Simulation summary

(001)Si/SiO2 structure at 1.5% equibiaxial compressive strain, Si atom (bonded to 4 Si at 2.34 to 2.56 Å; 2.1 Å from the defect's centre; 6.3 Å into the Si from the interface) at a Si vacancy (charge -2; 7.7 Å into the Si from the interface) in a stack; HSE06 ΔSCF (remark: atoms' shifts narrowly missed their lab check; one small model of the interface; the frozen core made Si's shifts 12% too large in test molecules); Si 2p core-level shift relative to the same atom in the defect-free structure -0.99 eV
initial intermediate in aqueous-phase In–As bond breaking by HF in the In(OH)2(H2O)–AsH2 cluster model of InAs, 6 further explicit waters, etchant at 1 mol/L, a path on which the metal first binds the new group; at this point: with the bond whole and no new group other than water on the metal; B3LYP-D4/C-PCM; In(central)–As(leaving) bond length 2.773 Å
bare wurtzite ZnO(10-10) surface, surface O atom (bonded to 3 Zn, and to Zn of the adsorbate; level with the adsorbate-free surface's top heavy atom) beside the adsorbed product of the step ZnEt2 → ZnEt* + Et*, coverage = 0.75/nm2; r2SCAN+rVV10 (remark: the product may have lower forms); minimum O–Zn bond length 1.96 Å; distance from O to its farthest bonded Zn neighbor 2.10 Å; length of the O-Zn bond to the adsorbed species 1.85 Å
HfO2 (Pca21), C on O's site next to La on Hf's site, charge 0, spin 1/2, on the O site with 4 Hf at a mean 2.18 Å, about C1 symmetry, nucleus: Hf with 6 O at 1.99 to 2.30 Å and 1 C at 2.17 Å, 2.17 Å from the atom with the most spin; PBEsol on HSE06 geometries (remark: the electron may be partly the host's own); N↑ − N↓ in the atom's Voronoi cell 0.025 electrons
gaseous SiH2(OiPr), name: dihydrido(isopropoxo)silicon; binary-encounter-Bethe (BEB) theory on Hartree-Fock orbitals with an ωB97M-V threshold (remark: this method missed its lab check); peak electron-impact TICS 13.0 Å²
hafnium zirconate (No. 7), substitutional N impurity at the O site adjacent to a substitutional Ti impurity at the Hf site, polar orthorhombic phase, Hf and Zr in alternate (001) planes, charge +3, at a 3-fold site of O, C1 symmetry, local vibrational mode: the only one; PBEsol at r2SCAN's lattice (remark: its lab check passed, but had no case like this); harmonic vibrational frequency 946 cm-1
non-crystalline Al2O3 layer over a non-crystalline InGa3Zn2O8 underlayer, O atom (bonded to 2 Al at 1.74 to 1.82 Å and 1 Ga at 1.83 Å; 4.8 Å from the defect's centre; 0.2 Å into the amorphous Al2O3 from the interface) at an O vacancy (charge 0; 0.2 Å into the amorphous InGa3Zn2O8 from the interface) in a stack; r2SCAN ΔSCF on HSE06 geometries (remark: atoms' shifts narrowly missed their lab check; one small model of the interface); O 1s core-level shift relative to the same atom in the defect-free structure 0.28 eV
amorphous In-Ga oxide (In:Ga = 1:1), In atom (neighbours O at 2.05, 2.14, 2.20 and 2.42 Å; H at 1.74 Å; nearest metal Ga at 3.24 Å; 1.74 Å from the defect) at an O vacancy with one H 2.1 Å away (charge -1; as H on metal; the missing O was bonded to 2 In and 1 Ga; the metals nearest to the vacant site are Ga at 1.6 Å, In at 2.0 Å, In at 2.2 Å, In at 3.7 Å and Ga at 3.7 Å); LAK ΔSCF on r2SCAN geometries (remark: not checked against measurements; a learned potential made the glass; it may ionize in a larger cell; metals trap two of the electrons, and in HSE06 such forms are almost never as stable as charge +1; without the cell's charged background, about 0.2 eV higher per unit of positive charge); In 3d XPS binding energy shift vs. the mean over In atoms in the defect-free film -0.16 eV
nitrided SiO2/4H-SiC(11-20), C atom (bonded to 1 H at 1.11 Å and 3 Si at 1.94 to 1.99 Å; bonded to the added H; 6.9 Å into the 4H-SiC from the other interface) at interstitial H (charge +1; 7.3 Å into the 4H-SiC from the interface) in a stack; HSE06 (remark: one small model of the interface); ground-state intrinsic atomic orbital (IAO) charge on the carbon atom -1.03 e
reaction HfCpCl* → HfCl* + (Cp)* on Hf/N-terminated HfN(100); rev-vdW-DF2 (remark: this method missed its lab check; only an estimate, as no saddle converged); ETS − EIS, with the adsorbed reactant as initial state 2.00 eV
α-In2Se3-structured Al2Se3 bilayer, back to back with the fourfold sides outermost, AbBcA BaCcB → AbBcA CbAaC sliding, stacking notation starts at the bottom, capitals mark anions; rev-vdW-DF2 (remark: not checked against measurements; sensitive to the choice of valence shells; a change to the β form may be easier than sliding); interlayer sliding barrier 15.53 meV per unit cell; E_barrier/A for interlayer sliding 1.265 meV Å⁻²
In-Zn-O in the amorphous phase (In:Zn at. ratio 1:1), O atom (neighbours Zn at 1.94 Å (which has 3 O), Zn at 2.01 Å (4 O), In at 2.11 Å (5 O), In at 2.19 Å (6 O); 2.62 Å from the defect) at an O vacancy with one H 2.7 Å away (charge 0; as H on metal; the missing O was bonded to 2 In and 1 Zn; the metals nearest to the vacant site are In at 1.7 Å, Zn at 2.1 Å, In at 2.2 Å, In at 3.1 Å and Zn at 3.7 Å); HSE06 on r2SCAN geometries (remark: a learned potential made the glass; this form is never the stable one in HSE06); s-projected atomic spin population (PAW sphere) 0.004 electrons; α minus β p-electron population in the atom's PAW sphere 0.035 electrons
bare Cu(111), surface Cu atom (bonded to 9 Cu, and to B of the adsorbate; level with the adsorbate-free surface's top heavy atom; one of 2 alike) beside the adsorbed product of the step B2H6 → H* + B2H5* (B2H6 dissociates at its B-H bond), coverage 1.14 per nm²; PBEsol ΔSCF on r2SCAN+rVV10 geometries (remark: its lab check passed, but had no case like this; the product may have lower forms); Cu 2p3/2 BE (vs. EF, one-point calibration to experiment) 932.82 eV; ΔBE(Cu 2p3/2) vs. the substrate peak 0.01 eV
Al8SbAs7 (No. 216), substitutional Au impurity at the Al site, site 16e of an ordered alloy, neighbours 3×As and 1×Sb, ⟨d⟩ = 2.49 Å; DD-RSH-CAM (remark: may be too deep); ZPL (e⁻ capture at q = 0) 1.15 eV; Franck–Condon relaxation energy on electron trapping by the 0 charge state 0.13 eV; ⟨ħω⟩ (e⁻ capture, initial q = 0) 34 meV; lower bound on the Huang–Rhys factor S for electron capture in charge state 0 3.8; classical nonradiative multiphonon (NMP) barrier for electron capture in charge state 0 2.04 eV; PL band maximum ħω_max for radiative capture of a CBM electron in charge state 0 1.02 eV
antipolar orthorhombic (Pbca) ZrO2 with S on 6.25% of the anion sites, Zr32O60S4 supercell, cell shape and volume relaxed to zero stress; r2SCAN+rVV10 (remark: not checked against measurements); shortest pseudocubic lattice parameter 5.083 Å; intermediate pseudo-cubic cell parameter 5.137 Å; longest pseudocubic lattice parameter 5.341 Å
wurtzite gallium mononitride (No. 186), substitutional Mg impurity at the Ga site adjacent to a substitutional P impurity at the N site, global-minimum configuration found for each charge state; DD-r2SCAN (remark: the pair may not be bound; not checked against measurements); lowest eigenvalue of the elastic dipole tensor in charge state -1, with the Fermi level at the VBM (positive for lattice expansion) 20.9 eV; intermediate principal value of the force dipole tensor (elastic dipole, positive for dilation of the crystal) in the -1 charge state, EF at the valence band top 22.1 eV; largest elastic dipole eigenvalue at charge -1, Fermi energy at the valence-band maximum (positive if the lattice expands) 22.1 eV
perovskite BaZrO3 with 1 Mg for Zr and 1 O vacancy in 8 formula units, lowest arrangement found, stress-free, space group Cm, pseudocubic axes a ≤ b ≤ c, single domain at 0 K and fixed strain; LDA (remark: the same calculation in r2SCAN+rVV10 missed its lab check; functionals disagree on whether it's polar; the cell is polar, so this may be a frozen ferroelectric's response); min. principal dielectric constant (static) 34.3; middle eigenvalue of the static dielectric tensor 40.1; largest principal component of the total (electronic + ionic) static dielectric tensor 46.0
reaction NbF5* → NbF4* + F* on Si-terminated NbSi2(10-12) precovered with 13.7 F per nm², 1.53 nm² surface supercell; RPBE//rev-vdW-DF2 (remark: the surface itself rearranges; an adsorbed state may be short-lived; it may split as it lands; the layer rearranges into a higher form than its reference, and a lower one may exist; may include a further rebuilding of the surface; no saddle, and the path may rise further; the reactant is unbound in this method, so this means little); activation energy along the proposed path, from the adsorbed reactant 4.40 eV
Al(CH3CH(CH2)CH3)3 adsorbed on Al-terminated RuAl(100) precovered with 1.2 dmbd per nm², 1.61 nm² cell, dmbd: 2,3-dimethylbutadiene; rev-vdW-DF2 (remark: this method missed its lab check on clean surfaces; it binds differently on the clean surface); coverage-induced change in adsorption energy from the clean surface (positive if weaker) 0.60 eV
surface decomposition of C2H5* to C2H4* + H* on the Si termination of Mo5Si3(110); r2SCAN+rVV10//rev-vdW-DF2 (remark: the same calculation in rev-vdW-DF2 missed its lab check); ETS − EIS, with the adsorbed reactant as initial state 1.22 eV
C-type yttrium sesquioxide, substitutional Ge impurity at the Y site adjacent to a substitutional N impurity at the O site, charge +1, C1 symmetry, local vibrational mode: the 2nd highest of 4, mainly a stretch of Ge-N; r²SCAN; displacement angle θ relative to ⟨111⟩ (defect N) 8 deg
hydroxylated monoclinic ZrO2(001), with 7.5 bridging OH per nm², band of the rock of CH3 bonded to Si (mixed with the antisymmetric Si-C stretch of CH3 bonded to Si; the 2nd highest in wavenumber of 3 such; 2 modes per cell) at the reacting site after the step O-H* + SiMe3(NMe2) → O-SiMe3* + HNMe2, 1.1 nm² cell; PBEsol (remark: such values missed their lab check in r2SCAN+rVV10; the product may have lower forms); harmonic vibrational frequency (intensity-weighted average) 737 cm-1
Ruddlesden-Popper phase Sr4Hf3O10, single-domain (001) film, -2% epitaxial strain, P21/c phase, parent Ruddlesden-Popper axes a ≤ b, T = 0 K, fixed strain; PBEsol (remark: not checked against measurements; the Ruddlesden-Popper cell can't hold tilts that may lower it); relative permittivity normal to the film between −1 and +1 MV/cm 19.9; induced OOP polarization at a bias field of 1 MV/cm 1.67 μC cm⁻²; out-of-plane energy storage density at 1 MV/cm 0.84 J/cm³
lone Cr adatom on stepped Au(111) at the B step (triangular microfacet); r2SCAN+rVV10 (remark: this method missed its lab check on metal adatoms); ΔE_ads at the bottom of the step, from the free atom (negative for exothermic adsorption) -3.246 eV